DFT results

compound; system; method; remark; specific resistance added to the clean boundary's [fΩ m²]; specific resistance [fΩ m²]; mean electron reflection probability [%]; Landauer conductance per area [×10¹⁵ S/m²]
Cl-decorated Σ9 (221)[1-10] symmetric tilt grain boundary in fcc Cu; sitting substitutionally on Cu positions, solute excess counted as 2.61 solute atoms per nm²; LAK + Landauer transport; the same calculation in r2SCAN missed its lab check on pure metals' clean boundaries; 0.391; 0.644; 42.3; 0.6569
Ta at the Σ11 (332)[1-10] symmetric tilt grain boundary in bcc Mo; substituting for Mo, 1.07 solute atoms per nm²; LAK + Landauer transport; "the same calculation in r2SCAN missed its lab check on pure metals' clean boundaries; may not be converged"; -0.026; 0.931; 51.9; 0.5571
Si at the (10-13)[1-210] symmetric tilt grain boundary in hcp Ru; substituting for Ru, 1.5 solute atoms per nm²; LAK + Landauer transport; "the same calculation in r2SCAN missed its lab check on pure metals' clean boundaries; may not be converged"; 0.087; 0.406; 41.8; 1.031